ωB97X-D3(BJ) run on gaseous As(tBu)Cl2⁻, doublet, anion of: (tert-butyl)dichloroarsine finished: r(As-C) (center to ligand) = 2.019 angstrom, r(As-Cl) (center to ligand) = 2.475 angstrom, ∠C–As–Cl = 93 °, θ(Cl–As–Cl) = 150 °
ωB97X-D3(BJ) run on gaseous As(CF3)⁻, doublet, anion of: (trifluoromethyl)arsenic finished: distance between the arsenic and carbon atoms = 1.991 angstrom
ωB97X-D3(BJ) run on gaseous AsMe2, name: dimethylarsenic finished: r(As-C) (center to ligand) = 1.961 angstrom, θ(C–As–C) = 96 °